Experiment gives Si3N4 (amorphous) a band gap of 5.0 eV (stoichiometric). DFT-HSE06 predicts that willemite-II silicon nitride has a calculated VBM–CBM gap of 5.52 eV.

In experiments on SnF2 (C2/c), the cohesive energy is 3.81 eV per atom (heats of formation). In experiments on SnF2 (monoclinic, C2/c), the density is 4.85 g/cm³. DFT-r2SCAN gives beta-stannous fluoride (P212121, orthorhombic) a density ρ of 4.75 g/cc and a cohesive energy per atom of 4.07 eV atom⁻¹.